- Ca2LaCu in P4mm, (110) surface, 10.2 Å film: HISS+SOC calculated VBM–CBM gap 0.00 eV
- V3Ru in Cmcm: r²SCAN+SOC density of electronic states g(E) within roughly 0.2 eV on either side of the Fermi level 0.528 states/eV per atom
- Ni4SnSiO8 in F-43m: r²SCAN0 (remark: doubtful: it includes the strain energy of another functional's geometry) ΔE_mix vs. Fd-3m Ni2SiO4 and Fd-3m Ni2SnO4 24.45 meV/atom
- HfTi2VO8(001) slab in Immm, d_slab = 9.9 Å: DFT-r2SCAN surface energy per unit area 0.91 J/m²